Calculated properties

crystal  space group  case  theory  result  measured
cubic AlNi4Zn3  Im-3m, no. 229  -  DFT-PBE  crystallographic density Dx 7.86 g/cm³; energy above the lowest-energy combination of other phases 14 meV per atom; E_coh 3.56 eV per atom; total DOS at the Fermi energy 0.60 per eV per atom  -
tetragonal F11K3Pb2  I4/mmm, no. 139  -  DFT-r2SCAN  calculated band-gap energy 3.8 eV  -
Lu2NiIn  Fm-3m  -  DFT-r2SCAN  volume per atom 21 Å³ per atom  -
tetragonal HgMn  P4/mmm, no. 123  -  DFT-r2SCAN  E_form 0.0 eV per atom  HgMn (Pm-3m): formation enthalpy -1 kcal/mol, or -0.0217 eV/atom
monoclinic Cu2O3Ti  Cm, no. 8  -  DFT-HSE06  volume per atom 12 Å³ per atom  -
hexagonal CaGaSi  P63/mmc, no. 194  -  DFT-r2SCAN  crystallographic density Dx 3.55 g/cm³; energy above the lowest-energy combination of other phases -2 meV per atom; E_coh 3.73 eV per atom; total DOS at the Fermi energy 0.39 per eV per atom  -
triclinic ClI3Pt  P-1, no. 2  -  r²SCAN+rVV10  volume per atom 32 Å³ per atom  -
YNiSn  Pnma  -  DFT-PBE  E_form -0.7 eV per atom  -
rhombohedral CaMnO6Tc2  R3, no. 146  compare: mixture  DFT-PBEsol  volume V from the PBE functional revised for solids (PBEsol) 11.10 Å³ per atom; PBEsol formation energy -1.741 eV per atom; highest PBEsol on-site magnetic moment 3.88 μB  -
trigonal Br2Mg  P-3m1, no. 164  -  DFT-PBE  volume per atom 32 Å³ per atom  -
tetragonal BBiF6  P4/nmm, no. 129  -  DFT-r2SCAN  E_form -2.8 eV per atom  -
cubic AuF6NaRb2  Fm-3m, no. 225  -  DFT-r2SCAN  largest atom-resolved magnetic moment 1.02 μB; saturation magnetisation μ_0M_s 0.00 T; energy gain of the FM state over the most stable alternative spin configuration -6.1 meV per magnetic atom  -